Simulation summary

bare Cu(111) vs. a-SiO₂ (4.1 OH/nm²), initial uptake of tetrakis(ethylmethylamido)hafnium after the inhibitor pyridine (100 Pa; a full layer wherever it stays), under 10 Pa of precursor by transition-state theory on r2SCAN+rVV10 (no better than guessing on published processes) (remark: this method missed its lab check on sticking probabilities; first steps on ideal surfaces, not a film's selectivity; one patch of a glass that a learned potential made; the slab has a lower form; this approach missed its lab check on selectivity; uptake on Cu(111) is rough; uptake on SiO2 may be too high) -> log10[uptake rate on Cu(111) / uptake rate on SiO₂] at 150 °C -30.4, log10[uptake rate on Cu(111) / uptake rate on SiO₂] at 250 °C -26.2, log10[uptake rate on Cu(111) / uptake rate on SiO₂] at 350 °C 0.0